{"formula": "rutile TiO2, clean (110) surface", "case": "ordered monolayer of the sulfonic acid C10H5F17O3S (R-SO3H → RSO3* + H*, R = 1H,1H,2H,2H-perfluorodecyl, H* on a surface anion), coverage 2.61 molecules nm⁻², 1 per surface cell", "xc": "optB88-vdW on rev-vdW-DF2 geometries", "remark": "not checked against measurements; sensitive to the slab's thickness", "reaction energy per molecule (from the uncoated surface and the gas, negative if favourable) [eV]": -3.43}